DFT results

DFT-PBEsol run on ZrSi₂ (Cmcm), random distribution of F on the Si sublattice, 5.9 defects per 100 lattice sites, i.e. 9% of the Si sublattice (remark: many defects may have changed form on relaxing) finished: d_min(F–F) = 2.36 Å, shortest F–Zr distance = 2.11 Å, shortest F–Si distance = 1.81 Å, d_min(Zr–Zr) = 3.18 Å, shortest Zr–Si distance = 2.62 Å, d_min(Si–Si) = 2.29 Å